Calculated properties

Formula & System & Method & Remark & Lower limit of the base-10 logarithm of the rate of uptake on NiSi(010) relative to that on SiO$_{2}$ at 150 °C & Lower limit of the base-10 logarithm of the rate of uptake on NiSi(010) relative to that on SiO$_{2}$ at 250 °C & Lower limit of the base-10 logarithm of the rate of uptake on NiSi(010) relative to that on SiO$_{2}$ at 350 °C & Upper bound of the log10 uptake-rate ratio of NiSi(010) to SiO$_{2}$ at 150 °C & Upper bound of the log10 uptake-rate ratio of NiSi(010) to SiO$_{2}$ at 250 °C & Upper bound of the log10 uptake-rate ratio of NiSi(010) to SiO$_{2}$ at 350 °C \\
\hline
bare NiSi(010), in the setting Pnma, whose b is the shortest axis versus amorphous SiO2 with 4.1 OH per nm² & initial uptake of tricarbonyl(trimethylenemethane)ruthenium after the inhibitor aniline (100 Pa; a full layer wherever it stays), P$_{prec}$ = 10 Pa & transition-state theory on optB88-vdW//r²SCAN+rVV10 (no better than guessing on published processes) & r2SCAN+rVV10 missed its lab check on sticking probabilities; first steps on ideal surfaces, not a film's selectivity; one patch of a glass that a learned potential made; the limits are for a further step that takes 1 s or no time; the reference surface relaxed to a lower form; the slab has a lower form; this approach missed its lab check on selectivity; uptake on NiSi(010) is rough & -19.1 & -18.3 & -17.6 & -8.5 & -5.0 & -2.3 \\